First-principles data

formula & symmetry & case & method & remark & Fe–N bond-stretching force constant (4 nearest N neighbours) [eV/Å²] & Fe–N stretching force constant for the 5th to 6th nearest N atoms [eV/Å²] \\
\hline
β-Si3N4 & P63/m & interstitial Fe, charge +2, 4 unpaired electrons & r2SCAN meta-GGA & rough, as an atom is too loosely held to be harmonic & -0.7 & -0.6 \\